Simulation summary

PET-OMAD-S (machine-learned potential) run on ordered ZnSe₀.₅Te₀.₅ in P3m1 finished: shear modulus (VRH average) = 25.01 GPa, polycrystalline Young's modulus (Hill) = 65.12 GPa, elastic constant C11 = 90.32 GPa, elastic constant C12 = 41.34 GPa, elastic constant C13 = 30.61 GPa, elastic constant C33 = 106.9 GPa
PET-MAD-S 1.6 (machine-learned potential) run on La₄RhLi₃ in Pmm2 (remark: doubtful: it relaxed to a cell whose proportions differ from the given one's by over 8%) finished: shear modulus (VRH average) = 6.54 GPa, polycrystalline Young's modulus (Hill) = 18.33 GPa, Voigt-Reuss-Hill Poisson ratio ν_VRH = 0.401, isotropic aggregate VP = 2.772 km s⁻¹, transverse elastic wave velocity in the polycrystal = 1.126 km s⁻¹, elastic-constant Debye temperature TD = 126.0 K
MACE-MPA-0 (machine-learned potential) run on Y₂S₃ in P2₁/m, constrained to the Bi₂S₃ lattice finished: shear modulus (VRH average) = 16.91 GPa, polycrystalline Young's modulus (Hill) = 37.82 GPa, Voigt-Reuss-Hill Poisson ratio ν_VRH = 0.118, isotropic aggregate VP = 3.600 km s⁻¹, transverse elastic wave velocity in the polycrystal = 2.369 km s⁻¹, elastic-constant Debye temperature TD = 248.0 K
SevenNet-l3i5 (machine-learned potential) run on Rh₈Au in I4/mmm finished: shear modulus (VRH average) = 81.30 GPa, polycrystalline Young's modulus (Hill) = 219.5 GPa, elastic constant C11 = 363.5 GPa, elastic constant C12 = 149.9 GPa, elastic constant C13 = 213.8 GPa, elastic constant C33 = 314.2 GPa